The Si–N complex (Si_Ga–N_As) in gallium arsenide (most stable configuration of each charge state) was studied in HSE06 (remark: a charge isn't stable at this strain), where its E_f(ε) − E_f(0) for charge state q = -1 with E_F at the VBM, biaxial strain ε = +2% in the (001) plane, most favorable orientation equals 53 meV.